First-principles data

## SnWO5 in Pmn21, -1.5% biaxial strain in the (010) plane
PBE0@PBE results
theoretical band gap: 3.40 eV